Computed values

CrP (chromium(III) phosphide) in P-6m2, No. 187 was studied in DFT (r2SCAN), where its net moment equals 0.00 μB/atom.
Within DFT (r2SCAN), ScNi5P2 in Immm, No. 71 is found to have a net moment of 0.12 μB/atom.
Li2TiVO4 in P2/m was studied in r2SCAN+U, where its net moment equals 0.00 μB/atom.
Within DFT (r2SCAN), Ca3Gd2Sb3O14 in C2/m, No. 12 is found to have a net moment of 0.59 μB/atom.